DFT results

When CeHf3O8 (P1) is calculated with DFT (r2SCAN), the mean atoms-in-molecules (AIM) charge on Ce is 2.42 e, the mean atoms-in-molecules (AIM) charge on Hf is 2.73 e and the mean atoms-in-molecules (AIM) charge on O is -1.33 e. We ran DFT (r2SCAN) on Ti6InGe (Amm2) and found that its mean atoms-in-molecules (AIM) charge on Ti is 0.58 e, its mean atoms-in-molecules (AIM) charge on In is -1.66 e and its mean atoms-in-molecules (AIM) charge on Ge is -1.79 e. We ran r2SCAN+rVV10 on Ba2SiTe4 (Pnma) and found that its mean atoms-in-molecules (AIM) charge on Ba is 1.45 e, its mean atoms-in-molecules (AIM) charge on Si is 1.05 e and its mean atoms-in-molecules (AIM) charge on Te is -0.99 e. When Tb2B2C3 (Cmmm) is calculated with DFT (r2SCAN), the mean atoms-in-molecules (AIM) charge on Tb is 1.53 e, the mean atoms-in-molecules (AIM) charge on B is 0.10 e and the mean atoms-in-molecules (AIM) charge on C is -1.08 e. When La2RhCuAu (P21/m) is calculated with DFT (r2SCAN), the mean atoms-in-molecules (AIM) charge on La is 1.38 e, the mean atoms-in-molecules (AIM) charge on Rh is -1.26 e, the mean atoms-in-molecules (AIM) charge on Cu is -0.20 e and the mean atoms-in-molecules (AIM) charge on Au is -1.30 e. We ran DFT (r2SCAN) on Ca3AgAl8 (R3m) and found that its mean atoms-in-molecules (AIM) charge on Ca is 1.28 e, its mean atoms-in-molecules (AIM) charge on Ag is -0.54 e and its mean atoms-in-molecules (AIM) charge on Al is -0.41 e. When ScIrSn2 (Cmcm) is calculated with DFT (r2SCAN), the mean atoms-in-molecules (AIM) charge on Sc is 1.57 e, the mean atoms-in-molecules (AIM) charge on Ir is -1.71 e and the mean atoms-in-molecules (AIM) charge on Sn is 0.07 e. We ran DFT (r2SCAN) on alpha-cristobalite-type BeF2 and found that its mean atoms-in-molecules (AIM) charge on Be is 1.79 e and its mean atoms-in-molecules (AIM) charge on F is -0.90 e.